DFT results

gaseous ReI3, name: rhenium triiodide / binary-encounter-Bethe (BEB) theory on Hartree-Fock orbitals with an ωB97M-V threshold (remark: not checked against measurements; Hartree-Fock's electronic state may differ from DFT's) / total cross section for ionization by electron impact at 70 eV 19.4 Å² / total cross section for ionization by electron impact at 100 eV 17.9 Å² / total cross section for ionization by electron impact at 200 eV 13.2 Å² / total cross section for ionization by electron impact at 500 eV 7.38 Å² / total cross section for ionization by electron impact at 1000 eV 4.38 Å²
cubic perovskite O3SrTi, Y substituting for Ti / DD-RSH-CAM (remark: a lower state may be missing; this method missed its lab check) / (0/−1) level relative to the valence band maximum 0.93 eV / (0/−1) level's depth below the conduction band minimum 3.34 eV
methylated a-SiO2 representing SiOCH, with surface densities of 2.8 nm⁻² for Si-CH3 and 1.4 nm⁻² for OH, dimethylbis(methylcyclopentadienyl)hafnium adsorbed, 1.45 nm² cell, gas at 10 Pa / transition-state theory on r2SCAN+rVV10 (remark: not checked against measurements; one patch of a glass that a learned potential made; the slab may have a lower form) / log10 θ_mol,eq (fractional, non-reactive) at 250 °C -6.9
reaction MoH2Cp2* + H* → MoH2(Cp)* + CpH* on Mo(110) precovered with 4.6 H per nm², 1.75 nm² cell / rev-vdW-DF2 (remark: the barrier may be too low, as DFT didn't follow the whole path; DFT didn't follow the whole path) / Mo–C distance in the transition state, breaking bond 3.04 Å / C–H distance in the transition state, forming bond 1.18 Å / transition-state imaginary-mode wavenumber with immobile slab atoms, sign dropped 92 cm⁻¹ / net adsorbate charge at the transition state from Bader analysis -1.35 e / zero-point energy correction to the forward activation energy 0.07 eV
gas-phase oxidative addition CuCp + Si2H6 → Cu(SiH3)2Cp / transition-state theory with Eckart tunneling on r2SCAN-D4//ωB97X-D3(BJ) (remark: the same calculation in ωB97M-V missed its lab check on rates; in ωB97M-V at 300 °C it's limited by collisions, so only an upper bound; overstated, as the saddle lies below the reactants; may be far slower at low pressure) / log10 k at 100 °C (high-pressure limit, k in cm³ molecule⁻¹ s⁻¹) -9.5 / log10 k at 200 °C (high-pressure limit, k in cm³ molecule⁻¹ s⁻¹) -9.4 / log10 k at 300 °C (high-pressure limit, k in cm³ molecule⁻¹ s⁻¹) -9.4 / log10 k at 400 °C (high-pressure limit, k in cm³ molecule⁻¹ s⁻¹) -9.3
Si (Fd-3m), lithium interstitial at an intrinsic-type stacking fault with (111) fault plane, charge +1 / r2SCAN (VASP) / Bader charge on Li at the most stable fault site 0.9 e / closest lithium–silicon contact at the energetically preferred site inside the fault 2.576 Å / Q_Bader(Li), far from the fault 0.8 e / shortest Li–Si bond length far from the fault 2.432 Å
one iridium atom on an unsupported, defect-free monolayer of 1T-SnS2, at the transition state for passing through / r2SCAN+rVV10 / E_def(sheet) 4.94 eV
oxygen interstitial (O_i) in low-density amorphous InGaZnO4, density 4.75 g/cc, at a site where it rests at charge 0 as a peroxide ion, with O bonded to Ga at 1.86 Å, and O bonded to Zn at 1.97 Å, In at 2.14 Å / HISS (remark: a learned potential made the glass; not checked against measurements, and a related check on crystals missed; one site in one model) / (0/−2) level's depth below the conduction band minimum 1.23 eV / (0/−2) level relative to the valence band maximum 2.17 eV
perovskite-phase CaTiO3 with Sn occupying 1 of the Ti sites in 8 formula units, stress-free, space group P1, pseudocubic axes a ≤ b ≤ c, single domain at 0 K and fixed strain / DFT (LDA) (remark: the same calculation in r2SCAN+rVV10 missed its lab check; functionals disagree on how polar it is; r2SCAN+rVV10 overestimates undoped CaTiO3's permittivity) / effective dielectric constant along the a axis over a ±1 MV/cm field range 124 / dielectric polarisation induced along a by a 1 MV cm⁻¹ field in the lower-permittivity sense 10.86 μC cm⁻² / energy-storage density W at E = 1 MV/cm (E ∥ a, stiffer sense) 4.54 J/cm³ / field-induced polarization along a at 1 MV/cm (softer sense) 10.94 μC cm⁻² / a-axis stored energy density U at 1 MV/cm for the softer polarity 4.57 J/cm³
4H-CSi, Pd substituting for Si, on the hexagonal site of Si, net spin 1 μB at charge +1 and 2 μB at charge 0 / DFT-r2SCAN / mass-weighted lattice relaxation ΔQ between the +1 and 0 charge states 0.69 amu^½ Å / max. atomic displacement, +1/0 0.07 Å
Al on a Ru site at the Σ7 (321)[-111] symmetric tilt grain boundary of CsCl-structured RuAl, substituting for Ru 2.2 Å from the boundary plane, one antisite atom per 1.00 nm² / DFT-r2SCAN (remark: not checked against measurements) / solute segregation energy, referenced to a substitutional site in bulk RuAl (negative values favour segregation) -0.30 eV
a single Pd adatom at a close-packed step of W(110) / r2SCAN+rVV10 (remark: this method missed its lab check on barriers; the slab's magnetism may be an artefact) / upper-terrace diffusion barrier (hopping) 0.524 eV / hop barrier for an adatom attached at the step's foot, moving along the step 0.356 eV / step-edge crossing barrier for a downward hop, referenced to the adatom at the upper edge 0.771 eV / saddle-point energy for hopping down the step relative to the terrace-diffusion saddle point 0.404 eV
non-crystalline In-Zn oxide of metal composition In:Zn = 5:1, O atom (bonded to 3 In and 1 Zn at 2.01 to 2.27 Å), defect-free, quenched sample 1 / HSE06 on r2SCAN geometries (remark: such values missed their lab check; a learned potential made the glass) / NQCC C_Q for ¹⁷O -2.73 MHz
Pb on free-standing graphene with a quadruple vacancy formed by removing one C and its three nearest neighbours / HSE06+rVV10 on r2SCAN+rVV10 geometries (remark: not checked against measurements) / out-of-plane migration barrier through the layer from the landing site 2.31 eV
gas-phase ion-pair formation e⁻ + Ge2H4 → GeH2⁺ (as loosely held pieces) + GeH2⁻ + e⁻, parent molecule: digermene / r2SCAN-D4//ωB97X-D3(BJ) (remark: not checked against measurements) / thermochemical threshold E_th(0 K) 9.72 eV
gas-phase reaction WOF4 + SiH4 → W(O)HF3 + SiH3F / r2SCAN-D4//PBE0-D3(BJ) (remark: not checked against measurements) / single-step enthalpy of the transition state relative to separated reactants at 298 K 94.8 kJ mol⁻¹